Simulation summary

RbBa₃Te₃Br [P4/mmm], neutral point defect V_{Br}, Br-rich
functional: r2SCAN+rVV10
defect formation enthalpy ΔH_f: 4.3 eV

Ca2Cu2Si [I4/mmm]
functional: r²SCAN
E_f: -0.1 eV per atom

ThTcCoSi₂ [Cccm], (100) facet
functional: r²SCAN
work function: 2.5 eV

Mg₂₆BeO₂₇ [Fm3̄m]
functional: r2SCAN+rVV10
density: 3.62 g cm⁻³
formation energy with respect to competing phases: 37 meV/atom
cohesive energy per atom: 5.36 eV per atom

BaMgH₃F [Pnma]
functional: r2SCAN0
net magnetization: 0.0 μB/atom

ordered Ba₀.₅Sr₁.₅FeTiO₆ [P4/mmm]
functional: r2SCAN+U
calculated E_gap: 0.0 eV

ThScBi [I4/mmm], (112) facet
functional: r2SCAN+rVV10
surface formation energy: 1.1 J/m2

ordered Ba₄.₅Ca₁.₅La₂Fe₄O₁₅ [P1], (010) facet
functional: r2SCAN+U
remark: may be polar
surface formation energy: 1.1 J/m2

SiBCP [P3m1]
functional: r²SCAN
density: 3.02 g cm⁻³
formation energy with respect to competing phases: 136 meV/atom
cohesive energy per atom: 5.72 eV per atom

Th₃P₄ [I4̄3d]
functional: r²SCAN
bulk modulus: 111 GPa
measured: bulk modulus 126 GPa

Gd₃Bi₃Cd₂TeO₁₃ [C2/m]
functional: r²SCAN
surface energy weighted by Wulff facet area fractions: 0.56 J/m2
area fraction of the dominant facet family in the Wulff shape: 29 %
Wulff shape flatness: 1.73
elongation of the Wulff shape: 1.03
sphericity of the equilibrium crystal shape: 0.88
formation energy at a particle size of 5 nm: -1.996 eV per atom

TiSi2O6 [C2/c], (101) surface
functional: r²SCAN
surface formation energy: 1.4 J/m2